Simulation summary

V$_4$AlSe$_8$ [#216], $\mathrm{Sn_{V}}$ defect, 1 in 8 by HSE (remark: doubtful: the cells may be in different spin or electronic states, so their differences needn't come from the stated change) -> density of states within about 0.4 eV of the Fermi level 0.012 states/eV per atom, net spin moment of the cell 13 μB, largest spin moment on one atom 1.988 μB